1. interfacial N dangling bond backed by two Ga and one Al, with F added, in Si$_3$N$_4$ on the polar faces of Al$_{0.25}$Ga$_{0.75}$N, 1.1 Å into the Al0.25Ga0.75N from interface 2, the N face, (000-1), of Al0.25Ga0.75N against Si3N4: HSE06 (remark: one site in one model; one charge is only metastable; a lower structure may be missing; a nearby site is lower; a lower state of another sort isn't counted; involves a charge at which the stack's own anions bond to each other; the carrier is trapped on other atoms nearby; this method missed its lab check) +3/+2 CTL relative to the Al$_{0.25}$Ga$_{0.75}$N VBM -0.80 eV